Simulation summary

When one N atom on free-standing monolayer 1H-WS2 with two S vacancies, one in each face and as close as they can be (where it lands) is calculated with HSE06-D3(BJ) on r2SCAN+rVV10 geometries, the net spin magnetisation is 1 μB and the computed HOMO–LUMO gap at the Γ point in a periodic sheet of 79 atoms is 0.93 eV.
We ran HISS on Rh_Ga in zinc-blende gallium arsenide (net spin moment: 2 μB for charge 0, 3 μB for charge -1) (remark: the spin is unsure; the carrier changes its orbital on the way; from an extrapolated curve; such barriers missed their lab check, and real ones can be far lower) and found that its classical barrier to hole trapping by the defect in charge state -1, from configuration-coordinate curves is 0.33 eV.
We ran PBEsol on Pd diffusion along the coincidence interface of Cu(111) with Ru(0001) (matched at 13:12 surface cells, rotated by 16.1°, Ru strained by -2.7% and -2.7%) (remark: the same calculation in r2SCAN missed its lab check; an idealized interface) and found that its Q along [-101] (formation + migration) is 1.76 eV, its Q along [1-21] (formation + migration) is 1.76 eV, its change in diffusion activation energy from bulk to boundary (direction of lowest activation energy) is -0.44 eV and its difference between grain-boundary and bulk activation energies plus segregation energy (lowest-barrier direction) is -0.42 eV.
We ran RPBE on RuAl (CsCl-type) Σ7(321)[-111] STGB with W substituted for Al (areal solute density 1.0 atoms/nm²) (remark: not checked against measurements; the solute's site lies off the boundary plane) and found that its segregation energy from the same sort of site in bulk RuAl (negative if bound) at the most stable site is 0.19 eV.
We ran r²SCAN on In replacing Hf near the interface of an amorphous HfO2 layer on amorphous In2O3 (6-coordinated site (all O) in amorphous HfO2, 0.4 Å away from interface 1) (remark: one site in one model; involves a charge at which the stack's own anions bond to each other; not converged with the cell's size; the same calculation in HSE06 missed its lab check) and found that its effective Hubbard correlation energy U of the defect at charge 0 is -0.24 eV.
We ran RPBE//rev-vdW-DF2 on the reaction Al(CH3)2Cl* → Al(CH3)Cl* + CH3* on Al-terminated θ-CuAl2(001) precovered with 3.8 (Cp) per nm² (1.83 nm² of surface per periodic cell) (remark: the barrier may be far too high, as the path may not begin at the reactant's lowest pose; the layer rearranges into a higher form than its reference, and a lower one may exist; the search may have missed a lower arrangement of the layer; it binds differently on the clean surface; the clean surface's cell may differ in width) and found that its transition-state destabilisation relative to the clean surface, both energies referenced to the gas (positive = less stable) is 2.43 eV.
We ran ωB97M-V//ωB97X-D3(BJ) on gaseous WCl5(NCMe) (name: (acetonitrile)pentachlorotungsten) (remark: not checked against measurements; the ion may have a lower form) and found that its electron affinity E(optimized neutral) − E(optimized anion) is 3.21 eV.
When Os_Mg in MgO (magnesium oxide) (space group Fm-3m, cubic) (q = +2, S = 1, ~D4h symmetry) is calculated with r2SCAN on HSE06 geometries, the combined contribution of all magnesium atoms to the net spin magnetisation is 0.02 electrons, the combined contribution of all oxygen atoms to the net spin magnetisation is 0.56 electrons and the combined contribution of all osmium atoms to the net spin magnetisation is 1.42 electrons.
We ran HSE06 on a N_O-Al_Y pair in cubic yttria (space group Ia-3, cubic) (charge +2, spin 1/2, on the Y site with 6 O at a mean 2.28 Å, about C1 symmetry, nucleus: O with 1 N at 1.39 Å and 3 Y at 2.27 to 2.54 Å, 1.39 Å from the atom with the most spin) and found that its p-orbital spin population in the atom's PAW sphere is 0.137 electrons.
When an In atom (bonded to 5 O; to 6 O without the defect; 3.47 Å from the defect) at interstitial H (charge -1; as a hydroxyl; nearest metals Ga at 2.3 Å, Ga at 2.5 Å, Ga at 2.5 Å, Ga at 2.6 Å and In at 3.0 Å) in indium gallium oxide (amorphous, 1 In per 2 Ga) is calculated with r²SCAN (remark: such values missed their lab check, which had only other elements; a learned potential made the glass; metals trap two of the electrons, and in HSE06 such forms are almost never as stable as charge +1; includes a lasting rearrangement of the glass), the ¹¹⁵In quadrupolar coupling constant C_Q is -120 MHz and the asymmetry ηQ of the quadrupole coupling tensor is 0.63.
When an ordered monolayer of the phosphonic acid C8H19O3P (R-PO(OH)2 → RPO3H* + ½ H2, R = octyl) on clean θ-TaN(0001) slab terminated in Ta (coverage 3.84 molecules nm⁻², 2 per surface cell) is calculated with optB88-vdW on rev-vdW-DF2 geometries (remark: this kind of calculation missed its lab check; such changes were mostly too negative; noisy by about 0.05 eV; a head's P has sunk onto the metal, so it's no plain phosphonate; a packing that reacted further is lower, so the layer may not last; a proton has passed between the heads, so the equation gives their average form), the Φ_coated − Φ_uncoated is -2.11 eV.
When the reaction Ge2H5* + H* → GeH2* + GeH4(g) (elimination from an adsorbed fragment; the group's GeH3 leaves with the other site's H, and its Ge atom bonds to that site) at two bonded surface atoms (Si-Ge2H5 and Si-H) on Si(110) (rest of the surface covered with H) (calculated in a cell of 1.25 square nanometers) is calculated with RPBE//r2SCAN+rVV10 (remark: not checked against measurements), the reaction energy ΔE with the products at infinite separation is 1.40 eV, the ΔE_rxn to the adsorbed products, prior to product desorption is 1.48 eV and the desorption energy of the gaseous byproduct is -0.08 eV.
We ran r²SCAN on a free-standing 0.74 nm diameter [10-10] nanowire of Ni2Al3 (space group P-3m1) (22 atoms per repeat, as Al14Ni8, 300 K, current along the wire) (remark: not checked against measurements; partly reconstructed from the ideal cut; a lower structure may have been missed; gapped, so only thermal carriers conduct and the value is very unsure) and found that its ballistic conductance is 0.431 G₀, its ballistic electrical conductance divided by cross-section area is 0.0780 ×10¹⁵ S/m², its conductance per unit cross section relative to bulk in the ballistic limit is 0.135 and its σ/σ_bulk (same constant τ) is 0.0359.
When the reaction O-Mn(iPr-amd)* + H2S → O-Mn(SH)* + HiPr-amd (co-reactant's ligand exchange; following O-H* + Mn(iPr-amd)2 → O-Mn(iPr-amd)* + HiPr-amd; the grafted Mn is bonded to one O and one OH of the surface; iPr-amd = N,N'-diisopropylacetamidinato) on α-cristobalite SiO2(101) with 4.9 single silanols per nm² (1.63 nm² cell) is calculated with ωB97M-V//r2SCAN+rVV10 (remark: not checked against measurements), the pre-reaction adsorption energy, negative when bound is -0.42 eV, the ΔE_rxn from the separated reactants to the separated products is 0.41 eV, the reaction energy for the lowest-energy site found, between separated reactants and separated products is 0.22 eV, the energy of the adsorbed products relative to the separated reactants, before desorption is -1.47 eV and the desorption energy E_des (gaseous product) is 1.88 eV.
When a Ga atom (bonded to 3 O at 1.87 to 1.91 Å and 1 N at 1.90 Å; bonded to the added N; 2.6 Å into the amorphous InGaZn4O7 from the interface) at an O vacancy with added N (charge -1; 0.9 Å into the amorphous InGaZn4O7 from the interface) in a stack of amorphous InGaZn4O7 capped with amorphous Al2O3 is calculated with HSE06 ΔSCF (remark: atoms' shifts narrowly missed their lab check; one small model of the interface), the Ga 2p core-electron binding energy shift (ΔCEBE), zeroed at the interior average of the amorphous InGaZn4O7 film without the defect is -0.62 eV.
We ran HSE06 on an O_i-Si_C pair in 4H-silicon carbide (4H polytype, charge +1, spin 1/2, on the quasi-cubic site of C, about C1 symmetry, nucleus: Si with 3 C at 1.85 to 1.90 Å, 1 O at 1.96 Å and 1 Si at 2.28 Å, 2.28 Å from the atom with the most spin) (remark: this charge is never the stable one; the isotropic part lacks core polarization) and found that its ²⁹Si Fermi contact term is -45.3 MHz and its axial component b of the ²⁹Si hyperfine tensor (A∥ = a + 2b) is -23.8 MHz.